Simulation summary

formula	symmetry	case	functional	remark	result
AgCu5I6	Pm	+1.5% uniaxial strain along [010], other dimensions held	GFN1-xTB (tight binding)	-	mean electron mass 0.20 electron masses
Mg5CdO6	C2/m	-	DFT-LDA	doubtful	hole mass (harmonic mean over directions) 2.931 m_e
Na4Cr4PAs3	Pmm2, No. 25	-	DFT-LDA	doubtful: it includes the strain energy of another functional's geometry	energy of formation -0.20 eV per atom
VTaO4	Cmmm, No. 65	under uniaxial strain of +2.4% in the [001] direction	DFT (PBE)	-	net moment 0.33 μB per atom